First-principles data

PdNiGe in P4/nmm, iron replacing palladium (FePd), with 12.5% iron by DFT (PBE) → lattice constant a 3.623 Å, lattice constant c 6.289 Å, mean distance from the doped site to its 13 nearest neighbours 2.837 Å, change in volume per atom -1.026 %
Mg2Cd3Te5 in Cm by DFT (r2SCAN) → lattice constant a 7.989 Å, lattice constant b 4.613 Å, lattice constant c 18.99 Å